We ran r²SCAN+SOC on AlAuTe2 (I-42d, tetragonal) and found that its average volume per atom is 29.9 Å³ per atom. We ran GGA-PBEsol on AgBaO4 (P-1, triclinic) (remark: doubtful: it relaxed to a cell whose proportions differ from the given one's by over 8%) and found that its average volume per atom is 15.7 Å³ per atom. We ran SevenNet-l3i5 (machine-learned potential) on O8SrW2Zn (I-4, tetragonal) and found that its average volume per atom is 13.4 Å³ per atom. When ordered Ba0.5Sr0.5CdSi0.75Ge0.25 (I4mm, tetragonal) is calculated with r²SCAN+SOC, the average volume per atom is 27.3 Å³ per atom. We ran GGA-PBEsol on tetragonal double perovskite CdO6Sr2W (at 6 GPa) and found that its average volume per atom is 12.9 Å³ per atom. When NO2SbSr (Ima2, orthorhombic) is calculated with rev-vdW-DF2, the average volume per atom is 13.5 Å³ per atom. We ran HSE06 on Fe6BGe2 (P-62m) (remark: doubtful: the cells may be in different spin or electronic states, so their differences needn't come from the stated change) and found that its average volume per atom is 12.0 Å³ per atom. We ran HSE06 on AuCu2In (I-4m2, tetragonal) and found that its average volume per atom is 15.7 Å³ per atom.